Relaxed structures from a DFT study of the reaction B(C2H5)3(g) → B(C2H5)2* + C2H5* (dissociative adsorption; B(C2H5)2 goes to the Al adatom and C2H5 to the Al rest atom) at an adatom and the nearest rest atom (bare Al and bare Al) on clean AlN(0001)-2×2 with Al adatoms

They can include metastable forms, forms that only their symmetry keeps from distorting, and reference structures, such as a clean host or a free molecule. Many lattices were held, and may come from another functional. Learned potentials proposed many of the starting structures, and made any amorphous part.

A slab (51 Al, 4 B, 6 C, 9 F, 24 H and 48 N atoms), relaxed in r2SCAN+rVV10 with the first 45 atoms held:
142
Lattice="10.7519 0 0 -5.3759 9.3114 0 0 0 30" pbc="T T F"
F 3.006 1.156 6
F 8.248 2.026 6
F -0.502 3.026 6
F -2.37 4.259 6
F 2.872 5.129 6
F 4.874 6.13 6
F 3.006 7.363 6
F -2.504 8.233 6
F -0.502 9.234 6
B 3.584 0 6.457
B -1.792 3.104 6.457
B 3.584 6.208 6.457
H 8.96 0 6.987
H 0.896 1.552 6.987
H 6.272 1.552 6.987
H 3.584 3.104 6.987
H 0.896 4.656 6.987
H 6.272 4.656 6.987
H -1.792 6.208 6.987
H -4.48 7.76 6.987
H 0.896 7.76 6.987
N 3.584 0 7.997
N 8.96 0 7.997
N 0.896 1.552 7.997
N 6.272 1.552 7.997
N -1.792 3.104 7.997
N 3.584 3.104 7.997
N 0.896 4.656 7.997
N 6.272 4.656 7.997
N -1.792 6.208 7.997
N 3.584 6.208 7.997
N -4.48 7.76 7.997
N 0.896 7.76 7.997
Al 1.792 0 8.585
Al 7.168 0 8.585
Al -0.896 1.552 8.585
Al 4.48 1.552 8.585
Al 1.792 3.104 8.585
Al 7.168 3.104 8.585
Al -0.896 4.656 8.585
Al 4.48 4.656 8.585
Al -3.584 6.208 8.585
Al 1.792 6.208 8.585
Al -0.896 7.76 8.585
Al 4.48 7.76 8.585
N 1.78 0.007 10.466
N -0.887 1.545 10.469
N 4.482 1.563 10.471
N 1.79 3.101 10.463
N 7.159 3.11 10.47
N 4.486 4.648 10.469
N -0.889 4.661 10.469
N 1.786 6.207 10.474
N 7.162 6.206 10.463
N -0.885 7.754 10.467
N 4.48 7.767 10.474
N 1.794 9.309 10.462
Al 3.579 0 11.058
Al 8.963 0.007 11.095
Al 0.895 1.555 11.111
Al 6.276 1.554 11.079
Al 3.579 3.112 11.095
Al 8.961 3.098 11.067
Al 0.901 4.653 11.095
Al 6.265 4.655 11.108
Al -1.793 6.209 11.073
Al 3.587 6.201 11.076
Al -4.48 7.768 11.085
Al 0.902 7.758 11.101
N 6.284 1.55 12.948
N 8.96 3.094 12.948
N -1.802 6.213 12.94
N -1.8 9.306 12.934
N 8.96 0.014 12.971
N 0.897 1.56 13.005
N 3.57 3.115 12.968
N 0.904 4.647 12.97
N 6.262 4.657 13.008
N 3.591 6.192 12.964
N -4.475 7.772 12.955
N 0.908 7.759 12.995
Al 4.478 1.552 13.529
Al -0.904 4.656 13.543
Al -0.91 7.76 13.55
Al 1.799 0.001 13.598
Al 7.18 0.019 13.591
Al -0.899 1.56 13.618
Al 1.798 3.11 13.638
Al 7.179 3.091 13.574
Al 4.458 4.643 13.63
Al -3.583 6.232 13.569
Al 1.808 6.186 13.583
Al 4.48 7.761 13.559
N 4.485 1.548 15.35
N -0.919 4.669 15.371
N -0.896 7.751 15.434
N 4.474 7.762 15.388
N 1.806 0.006 15.497
N 7.17 0.017 15.496
N -0.898 1.568 15.526
N 1.799 3.111 15.543
N 7.178 3.099 15.47
N -3.591 6.245 15.457
N 1.808 6.185 15.484
N 4.469 4.619 15.567
Al 6.3 4.672 15.936
Al 0.899 7.748 15.905
Al 3.627 0.003 16.096
Al 0.899 1.549 16.075
Al 6.238 1.575 16.122
Al -1.788 3.146 16.15
Al 0.833 4.669 16.131
Al -1.8 6.215 16.106
Al 6.242 7.777 16.14
Al 3.605 3.001 16.21
Al 3.604 6.236 16.159
Al 3.597 9.298 16.161
H 1.608 0.904 17.882
H 0.83 2.601 17.883
Al -0.985 4.749 17.936
H 2.46 4.753 17.928
Al 4.609 1.282 18.014
Al 4.483 7.775 17.955
C 1.5 1.878 18.415
B 2.981 2.624 18.552
C 2.915 4.224 18.794
H 3.924 4.649 18.841
H -0.311 1.229 19.445
C 0.719 1.513 19.684
H 5.756 3.092 19.781
H 4.212 0.924 19.906
C 3.857 1.996 19.905
H 1.043 4.487 19.867
C 2.108 4.715 19.995
H 2.191 5.802 20.11
H 1.187 0.667 20.197
H 0.685 2.354 20.38
C 4.974 2.857 20.511
H 3.041 1.876 20.625
H 4.578 3.805 20.875
H 2.43 4.247 20.93
H 5.452 2.346 21.351

A slab (51 Al, 4 B, 6 C, 9 F, 24 H and 48 N atoms), relaxed in r2SCAN+rVV10 with the first 45 atoms held:
142
Lattice="10.7519 0 0 -5.3759 9.3114 0 0 0 30" pbc="T T F"
F 3.006 1.156 6
F 8.248 2.026 6
F -0.502 3.026 6
F -2.37 4.259 6
F 2.872 5.129 6
F 4.874 6.13 6
F 3.006 7.363 6
F -2.504 8.233 6
F -0.502 9.234 6
B 3.584 0 6.457
B -1.792 3.104 6.457
B 3.584 6.208 6.457
H 8.96 0 6.987
H 0.896 1.552 6.987
H 6.272 1.552 6.987
H 3.584 3.104 6.987
H 0.896 4.656 6.987
H 6.272 4.656 6.987
H -1.792 6.208 6.987
H -4.48 7.76 6.987
H 0.896 7.76 6.987
N 3.584 0 7.997
N 8.96 0 7.997
N 0.896 1.552 7.997
N 6.272 1.552 7.997
N -1.792 3.104 7.997
N 3.584 3.104 7.997
N 0.896 4.656 7.997
N 6.272 4.656 7.997
N -1.792 6.208 7.997
N 3.584 6.208 7.997
N -4.48 7.76 7.997
N 0.896 7.76 7.997
Al 1.792 0 8.585
Al 7.168 0 8.585
Al -0.896 1.552 8.585
Al 4.48 1.552 8.585
Al 1.792 3.104 8.585
Al 7.168 3.104 8.585
Al -0.896 4.656 8.585
Al 4.48 4.656 8.585
Al -3.584 6.208 8.585
Al 1.792 6.208 8.585
Al -0.896 7.76 8.585
Al 4.48 7.76 8.585
N 1.782 0.008 10.465
N -0.884 1.547 10.465
N 4.481 1.562 10.475
N 1.792 3.099 10.461
N 7.16 3.109 10.471
N 4.487 4.645 10.47
N -0.888 4.661 10.47
N 1.783 6.204 10.472
N 7.164 6.206 10.463
N -0.888 7.757 10.469
N 4.483 7.766 10.47
N 1.793 9.309 10.462
Al 3.575 0 11.069
Al 8.967 0.01 11.087
Al 0.897 1.554 11.116
Al 6.274 1.555 11.081
Al -1.787 3.098 11.067
Al 3.576 3.109 11.101
Al 0.902 4.645 11.097
Al 6.267 4.656 11.104
Al -1.791 6.209 11.075
Al 3.586 6.201 11.065
Al -4.476 7.771 11.084
Al 0.899 7.755 11.096
N 8.964 3.095 12.947
N -1.796 6.216 12.944
N 3.587 6.191 12.949
N 8.964 0.016 12.957
N 0.898 1.558 13.003
N 6.281 1.551 12.954
N 3.569 3.111 12.979
N 0.907 4.633 12.973
N 6.267 4.662 13.004
N -4.471 7.776 12.951
N 0.904 7.752 12.988
N -1.804 9.309 12.955
Al 4.477 1.553 13.536
Al -0.899 4.656 13.544
Al 4.481 7.761 13.534
Al 1.783 0.009 13.63
Al 7.186 0.008 13.567
Al -0.891 1.559 13.632
Al 7.187 3.096 13.564
Al 4.46 4.648 13.612
Al -3.579 6.239 13.566
Al 1.805 6.177 13.569
Al -0.908 7.762 13.559
Al 1.791 3.09 13.672
N 4.492 1.555 15.379
N -0.911 4.679 15.374
N 4.472 7.754 15.357
N 1.793 0.005 15.523
N 7.174 0.002 15.463
N 9.84 1.569 15.518
N 7.179 3.108 15.465
N 4.477 4.63 15.544
N 1.804 6.169 15.465
N -3.584 6.252 15.454
N -0.89 7.771 15.458
N 1.813 3.09 15.58
Al 6.305 4.685 15.917
Al 0.918 7.734 15.91
Al 6.279 1.56 16.049
Al 3.592 0.017 16.051
Al -1.772 3.145 16.141
Al 0.847 4.642 16.126
Al -1.796 6.22 16.114
Al 3.596 6.242 16.115
Al 6.228 7.78 16.136
Al 3.604 9.297 16.126
Al 3.62 3.029 16.173
Al 0.853 1.534 16.313
Al -0.961 4.744 17.935
Al 4.437 7.774 17.92
Al 4.735 1.202 17.987
H 2.347 4.613 17.978
C 1.047 1.518 18.317
H 1.753 0.702 18.527
H 1.63 2.438 18.495
B 3.787 2.982 18.487
H 3.875 5.126 18.583
C 3.096 4.358 18.756
H -0.888 2.146 19.149
C -0.053 1.473 19.376
H 10.263 0.469 19.454
H 4.748 1.276 19.935
C 4.369 2.336 19.882
H 6.401 3.105 19.864
C 2.397 4.634 20.084
H 1.978 5.646 20.079
H 1.57 3.935 20.244
H 0.325 1.729 20.375
C 5.495 3.202 20.469
H 5.217 4.258 20.474
H 3.501 2.279 20.55
H 3.074 4.557 20.938
H 5.727 2.902 21.494

A slab (51 Al, 4 B, 6 C, 9 F, 24 H and 48 N atoms), relaxed in r2SCAN+rVV10 with the first 45 atoms held:
142
Lattice="10.7519 0 0 -5.3759 9.3114 0 0 0 30" pbc="T T F"
F 3.006 1.156 6
F 8.248 2.026 6
F -0.502 3.026 6
F -2.37 4.259 6
F 2.872 5.129 6
F 4.874 6.13 6
F 3.006 7.363 6
F -2.504 8.233 6
F -0.502 9.234 6
B 3.584 0 6.457
B -1.792 3.104 6.457
B 3.584 6.208 6.457
H 8.96 0 6.987
H 0.896 1.552 6.987
H 6.272 1.552 6.987
H 3.584 3.104 6.987
H 0.896 4.656 6.987
H 6.272 4.656 6.987
H -1.792 6.208 6.987
H -4.48 7.76 6.987
H 0.896 7.76 6.987
N 3.584 0 7.997
N 8.96 0 7.997
N 0.896 1.552 7.997
N 6.272 1.552 7.997
N -1.792 3.104 7.997
N 3.584 3.104 7.997
N 0.896 4.656 7.997
N 6.272 4.656 7.997
N -1.792 6.208 7.997
N 3.584 6.208 7.997
N -4.48 7.76 7.997
N 0.896 7.76 7.997
Al 1.792 0 8.585
Al 7.168 0 8.585
Al -0.896 1.552 8.585
Al 4.48 1.552 8.585
Al 1.792 3.104 8.585
Al 7.168 3.104 8.585
Al -0.896 4.656 8.585
Al 4.48 4.656 8.585
Al -3.584 6.208 8.585
Al 1.792 6.208 8.585
Al -0.896 7.76 8.585
Al 4.48 7.76 8.585
N 1.782 0.003 10.468
N -0.884 1.546 10.465
N 4.48 1.559 10.469
N 1.789 3.101 10.462
N 7.16 3.111 10.469
N 4.49 4.648 10.47
N -0.892 4.667 10.473
N 1.78 6.208 10.469
N 7.166 6.207 10.463
N -0.893 7.753 10.473
N 4.487 7.766 10.47
N 1.789 9.307 10.461
Al 8.964 0.007 11.079
Al 0.898 1.549 11.112
Al 6.272 1.556 11.073
Al -1.787 3.1 11.063
Al 3.579 3.107 11.089
Al 0.899 4.653 11.095
Al 6.274 4.661 11.107
Al -1.798 6.21 11.098
Al 3.582 6.205 11.06
Al -4.472 7.764 11.095
Al 0.891 7.754 11.101
Al -1.8 9.31 11.073
N 8.956 0.011 12.946
N 6.279 1.557 12.939
N -1.784 3.094 12.943
N 3.577 6.2 12.937
N 0.901 1.549 13.007
N 3.572 3.111 12.96
N 0.906 4.647 12.971
N 6.277 4.667 13.009
N -1.812 6.211 12.976
N -4.465 7.764 12.97
N 0.888 7.753 12.997
N -1.803 9.309 12.959
Al 4.483 1.556 13.544
Al 4.479 7.759 13.533
Al 7.171 0.014 13.556
Al 9.851 1.55 13.601
Al 1.797 3.104 13.626
Al 7.188 3.092 13.563
Al -0.897 4.652 13.56
Al 4.461 4.657 13.575
Al -3.588 6.235 13.636
Al 1.803 6.19 13.586
Al -0.923 7.761 13.584
Al -3.581 9.304 13.635
N 7.157 0.008 15.439
N 4.5 1.567 15.373
N -0.894 4.66 15.389
N 4.472 7.759 15.355
N 9.851 1.54 15.499
N 1.803 3.099 15.531
N 7.203 3.094 15.454
N 4.468 4.653 15.472
N 1.805 6.198 15.494
N -0.924 7.76 15.487
N -3.582 9.303 15.543
N 7.139 6.238 15.572
Al 6.27 4.624 15.934
Al 0.884 7.763 15.904
Al 3.626 0.05 16.138
Al 0.889 1.551 16.075
Al 6.279 1.559 16.109
Al -1.765 3.124 16.145
Al 3.617 6.229 16.127
Al 3.561 9.276 16.102
Al 3.616 3.081 16.152
Al 0.874 4.654 16.164
Al -1.78 6.179 16.16
Al 6.169 7.796 16.214
H 1.823 1.1 17.887
H -0.035 1.271 17.883
Al 4.604 1.588 17.941
Al -0.89 4.653 17.959
Al 4.173 7.789 18.019
H -2.496 7.924 17.963
C 0.861 0.881 18.419
B -4.606 8.539 18.566
C -3.187 7.804 18.825
H -3.32 6.717 18.886
H 1.174 2.787 19.434
C 0.932 1.749 19.682
H 5.196 5.91 19.816
C 5.151 8.102 19.915
H 4.043 8.321 19.906
H -2.013 9.303 19.876
C -2.371 8.277 20.027
H -0.029 1.749 20.206
H -1.484 7.65 20.178
H 1.695 1.38 20.371
C 5.347 6.715 20.542
H 5.442 8.883 20.626
H 6.358 6.608 20.936
H -2.953 8.271 20.954
H 4.645 6.552 21.365

A slab (51 Al, 4 B, 6 C, 9 F, 24 H and 48 N atoms), relaxed in r2SCAN+rVV10 with the first 45 atoms held:
142
Lattice="10.7519 0 0 -5.3759 9.3114 0 0 0 30" pbc="T T F"
F 3.006 1.156 6
F 8.248 2.026 6
F -0.502 3.026 6
F -2.37 4.259 6
F 2.872 5.129 6
F 4.874 6.13 6
F 3.006 7.363 6
F -2.504 8.233 6
F -0.502 9.234 6
B 3.584 0 6.457
B -1.792 3.104 6.457
B 3.584 6.208 6.457
H 8.96 0 6.987
H 0.896 1.552 6.987
H 6.272 1.552 6.987
H 3.584 3.104 6.987
H 0.896 4.656 6.987
H 6.272 4.656 6.987
H -1.792 6.208 6.987
H -4.48 7.76 6.987
H 0.896 7.76 6.987
N 3.584 0 7.997
N 8.96 0 7.997
N 0.896 1.552 7.997
N 6.272 1.552 7.997
N -1.792 3.104 7.997
N 3.584 3.104 7.997
N 0.896 4.656 7.997
N 6.272 4.656 7.997
N -1.792 6.208 7.997
N 3.584 6.208 7.997
N -4.48 7.76 7.997
N 0.896 7.76 7.997
Al 1.792 0 8.585
Al 7.168 0 8.585
Al -0.896 1.552 8.585
Al 4.48 1.552 8.585
Al 1.792 3.104 8.585
Al 7.168 3.104 8.585
Al -0.896 4.656 8.585
Al 4.48 4.656 8.585
Al -3.584 6.208 8.585
Al 1.792 6.208 8.585
Al -0.896 7.76 8.585
Al 4.48 7.76 8.585
N 1.782 0.003 10.468
N -0.884 1.546 10.465
N 4.48 1.558 10.469
N 1.789 3.1 10.462
N 7.161 3.111 10.468
N 4.49 4.647 10.47
N -0.891 4.666 10.473
N 1.781 6.208 10.469
N 7.166 6.207 10.463
N -0.893 7.752 10.474
N 4.488 7.766 10.47
N 1.789 9.306 10.461
Al 8.964 0.006 11.079
Al 0.898 1.548 11.112
Al 6.272 1.556 11.073
Al -1.787 3.1 11.063
Al 3.579 3.107 11.089
Al 0.9 4.653 11.095
Al 6.274 4.66 11.107
Al -1.798 6.209 11.098
Al 3.582 6.205 11.059
Al -4.472 7.764 11.096
Al 0.891 7.754 11.101
Al -1.8 9.309 11.073
N 8.956 0.011 12.946
N 6.28 1.556 12.939
N -1.784 3.093 12.943
N 3.577 6.2 12.937
N 0.901 1.548 13.007
N 3.572 3.11 12.96
N 0.907 4.646 12.97
N 6.277 4.666 13.009
N -1.811 6.21 12.976
N -4.464 7.764 12.97
N 0.888 7.752 12.997
N -1.803 9.308 12.96
Al 4.483 1.555 13.544
Al 4.479 7.759 13.533
Al 7.171 0.014 13.557
Al 9.851 1.549 13.601
Al 1.797 3.103 13.625
Al 7.189 3.091 13.563
Al -0.896 4.651 13.559
Al 4.462 4.656 13.574
Al -3.588 6.233 13.636
Al 1.803 6.189 13.586
Al -0.923 7.76 13.585
Al -3.58 9.304 13.636
N 7.157 0.006 15.44
N 4.501 1.565 15.372
N -0.893 4.658 15.389
N 4.472 7.758 15.354
N 9.851 1.539 15.5
N 1.804 3.097 15.53
N 7.204 3.092 15.454
N 4.469 4.651 15.471
N 1.805 6.197 15.493
N -0.924 7.759 15.487
N -3.582 9.301 15.544
N 7.14 6.236 15.572
Al 6.271 4.622 15.934
Al 0.885 7.761 15.904
Al 3.627 0.049 16.138
Al 0.89 1.55 16.076
Al 6.279 1.558 16.11
Al -1.764 3.122 16.145
Al 3.618 6.226 16.126
Al 3.562 9.275 16.103
Al 3.617 3.08 16.151
Al 0.875 4.652 16.163
Al -1.778 6.177 16.161
Al 6.17 7.793 16.214
H 1.824 1.095 17.898
H -0.034 1.26 17.885
Al 4.604 1.59 17.942
H -2.49 7.926 17.946
Al -0.886 4.65 17.959
Al 4.173 7.784 18.017
C 0.861 0.868 18.424
B -4.603 8.523 18.558
C -3.18 7.791 18.807
H -3.308 6.704 18.855
H 1.151 2.765 19.459
C 0.919 1.722 19.696
H 5.189 5.879 19.78
C 5.164 8.072 19.908
H 4.056 8.292 19.912
H -2.015 9.283 19.879
C -2.364 8.252 20.015
H -0.043 1.707 20.217
H -1.472 7.629 20.152
H 1.684 1.354 20.383
C 5.361 6.675 20.513
H 5.463 8.839 20.629
H 6.379 6.557 20.885
H -2.943 8.226 20.943
H 4.676 6.507 21.348

A slab (51 Al, 4 B, 6 C, 9 F, 24 H and 48 N atoms), relaxed in r2SCAN+rVV10 with the first 45 atoms held:
142
Lattice="10.7519 0 0 -5.3759 9.3114 0 0 0 30" pbc="T T F"
F 3.006 1.156 6
F 8.248 2.026 6
F -0.502 3.026 6
F -2.37 4.259 6
F 2.872 5.129 6
F 4.874 6.13 6
F 3.006 7.363 6
F -2.504 8.233 6
F -0.502 9.234 6
B 3.584 0 6.457
B -1.792 3.104 6.457
B 3.584 6.208 6.457
H 8.96 0 6.987
H 0.896 1.552 6.987
H 6.272 1.552 6.987
H 3.584 3.104 6.987
H 0.896 4.656 6.987
H 6.272 4.656 6.987
H -1.792 6.208 6.987
H -4.48 7.76 6.987
H 0.896 7.76 6.987
N 3.584 0 7.997
N 8.96 0 7.997
N 0.896 1.552 7.997
N 6.272 1.552 7.997
N -1.792 3.104 7.997
N 3.584 3.104 7.997
N 0.896 4.656 7.997
N 6.272 4.656 7.997
N -1.792 6.208 7.997
N 3.584 6.208 7.997
N -4.48 7.76 7.997
N 0.896 7.76 7.997
Al 1.792 0 8.585
Al 7.168 0 8.585
Al -0.896 1.552 8.585
Al 4.48 1.552 8.585
Al 1.792 3.104 8.585
Al 7.168 3.104 8.585
Al -0.896 4.656 8.585
Al 4.48 4.656 8.585
Al -3.584 6.208 8.585
Al 1.792 6.208 8.585
Al -0.896 7.76 8.585
Al 4.48 7.76 8.585
N 1.782 0.004 10.468
N -0.884 1.547 10.465
N 4.48 1.559 10.469
N 1.789 3.1 10.463
N 7.161 3.111 10.469
N 4.49 4.647 10.47
N -0.892 4.665 10.474
N 1.781 6.208 10.468
N 7.166 6.206 10.463
N -0.893 7.752 10.473
N 4.487 7.767 10.469
N 1.789 9.307 10.461
Al 8.964 0.007 11.081
Al 0.897 1.549 11.114
Al 6.272 1.557 11.074
Al -1.788 3.1 11.067
Al 3.579 3.107 11.09
Al 0.899 4.653 11.095
Al 6.274 4.66 11.108
Al -1.798 6.209 11.097
Al 3.582 6.205 11.059
Al -4.472 7.764 11.092
Al 0.892 7.754 11.1
Al -1.799 9.31 11.071
N 8.957 0.012 12.948
N 6.279 1.558 12.941
N -1.784 3.093 12.948
N 3.579 6.2 12.936
N 0.9 1.549 13.009
N 3.572 3.109 12.961
N 0.907 4.647 12.97
N 6.277 4.667 13.011
N -1.811 6.21 12.975
N -4.465 7.764 12.965
N 0.89 7.753 12.995
N -1.802 9.308 12.957
Al 4.483 1.554 13.546
Al 4.481 7.759 13.533
Al 7.172 0.015 13.556
Al 9.85 1.549 13.61
Al 1.797 3.104 13.626
Al 7.187 3.092 13.567
Al -0.896 4.652 13.562
Al 4.46 4.657 13.576
Al -3.589 6.236 13.633
Al 1.805 6.19 13.584
Al -0.921 7.76 13.581
Al -3.58 9.301 13.629
N 7.159 0.009 15.438
N 4.499 1.561 15.376
N -0.891 4.66 15.392
N 4.477 7.76 15.353
N 9.849 1.54 15.512
N 1.802 3.098 15.532
N 7.199 3.096 15.46
N 4.466 4.65 15.472
N 1.809 6.199 15.489
N -0.919 7.758 15.481
N -3.58 9.296 15.534
N 7.137 6.243 15.568
Al 6.267 4.631 15.927
Al 0.889 7.763 15.902
Al 3.625 0.039 16.131
Al 0.892 1.545 16.068
Al 6.278 1.557 16.113
Al 3.62 6.232 16.133
Al 3.561 9.266 16.11
Al -1.769 3.128 16.15
Al 3.617 3.078 16.156
Al 0.879 4.658 16.158
Al -1.782 6.184 16.162
Al 6.167 7.8 16.214
H 1.828 1.08 17.766
Al 4.59 1.565 17.942
H -0.012 1.397 17.972
Al -0.89 4.671 17.957
Al 4.18 7.77 18.032
H -2.595 7.71 18.265
C 0.909 0.935 18.396
B -4.666 8.619 18.59
H 6.639 5.809 19.135
C -3.327 7.849 19.083
H 1.537 2.794 19.351
C 1.253 1.776 19.633
C -3.522 6.496 19.755
H -2.774 8.506 19.776
H 9.646 0.139 19.904
H 3.07 7.23 19.948
C 4.895 8.55 19.925
H -2.563 6.004 19.955
H 2.095 1.333 20.176
H 0.405 1.839 20.319
H 4.546 6.417 20.46
C 4.027 7.376 20.477
H 6.717 6.597 20.717
H 5.66 8.732 20.683
H 3.742 7.601 21.509
